DFT results

Q: What does PBEsol give for the band of the antisymmetric Si-O stretch of O bonded to two Si (one mode per cell) at the reacting site after the step O-H* + SiMe3(NMe2) → O-SiMe3* + HNMe2 on (OH + H)/Si(100)-(2×1) with one pair on every dimer and all pairs oriented alike along the row (1.2 nm² per periodic cell) (remark: not checked against measurements; the product may have lower forms; rough, from few k-points)?
A: The infrared intensity per cell, sum of the two in-plane polarizations is 140 km/mol.

Q: What does r2SCAN ΔSCF give for a Ga atom (neighbours O at 1.85, 1.91, 1.96 and 2.06 Å; H at 1.67 Å; nearest metal Zn at 3.05 Å; 1.67 Å from the defect) at interstitial H (charge -1; as H on metal; nearest metals Ga at 1.7 Å, In at 2.3 Å, Ga at 2.5 Å, Ga at 2.6 Å and Zn at 3.1 Å) in amorphous InGaZnO4 (cooled at 270 K/ps) (remark: not checked against measurements; a learned potential made the glass; usually not the lowest form at this charge; without the cell's charged background, about 0.2 eV higher per unit of positive charge)?
A: The Ga 2p chemical shift in binding energy, referenced to the average of all Ga sites in the defect-free film is -0.61 eV.

Task: estimate the optB88-vdW//rev-vdW-DF2 result for the reaction Ru(CH3C(O)CHC(CH2)O)(acac)(CO)2* → Ru(acac)(CO)2* + CH3C(O)CHC(CH2)O* on Ru(10-15) (acac: acetylacetonate) (remark: this method puts whole depositions too far uphill).
Answer: reaction energy with each species adsorbed separately -1.05 eV

Task: estimate the r2SCAN-D4//PBE0-D3(BJ) result for the gas-phase reaction TaCl4(OCH2CF3) → TaCl4 + OCH2CF3 (remark: not checked against measurements).
Answer: BDE at 298 K 376.3 kJ mol⁻¹

Task: estimate the r2SCAN+rVV10 result for one Xe atom in amorphous SiOCN containing 11 atomic percent hydrogen (modeled as Si<sub>40</sub>O<sub>40</sub>N<sub>18</sub>C<sub>10</sub>H<sub>14</sub>) (at one cell's bottleneck, in a ring of 8 Si, 1 C, 2 N and 5 O atoms, centred 2.14 Å from the nearest atom of the undisturbed glass, closest contact Xe to H 2.49 Å, at the transition state) (remark: the glass is a bond-switching model).
Answer: Bader charge on Xe 0.05 e, maximum atomic displacement of the glass 0.40 Å and glass-network distortion energy ΔE<sub>dist</sub> 0.54 eV

Task: estimate the RPBE//rev-vdW-DF2 result for MoO<sub>2</sub> adsorbed on the Mo (321) facet (remark: the same calculation in rev-vdW-DF2 missed its lab check on binding energies).
Answer: adsorption Gibbs free energy ΔG<sub>ads</sub>(T, p) at T = 200 °C and p = 10 Pa, harmonic approximation -4.72 eV, adsorption Gibbs free energy ΔG<sub>ads</sub>(T, p) at T = 300 °C and p = 10 Pa, harmonic approximation -4.42 eV and adsorption Gibbs free energy ΔG<sub>ads</sub>(T, p) at T = 400 °C and p = 10 Pa, harmonic approximation -4.13 eV

Task: estimate the rev-vdW-DF2 result for AP-stacked bilayer HfSe<sub>2</sub> along the sliding path from AbC AcB to AbC BaC (-2% in-plane biaxial strain, sites labeled bottom to top, uppercase for anions and lowercase for cations) (remark: not checked against measurements; rough, as the gap is nearly or fully closed; sensitive to the choice of valence shells).
Answer: interlayer adhesion energy 19.49 meV/Å², energy barrier for interlayer sliding 12.69 meV per unit cell, areal sliding energy barrier 1.094 meV/Å² and peak interlayer shear stress τ<sub>max</sub> 259 MPa

Q: What does r2SCAN+rVV10//rev-vdW-DF2 give for the dissociation of adsorbed RhCl(CO) into adsorbed Rh(CO) and Cl on the Al/Rh-terminated RhAl(110) surface (remark: the same calculation in rev-vdW-DF2 missed its lab check)?
A: The activation energy (E<sub>a</sub>) relative to the adsorbed reactant state is 0.63 eV.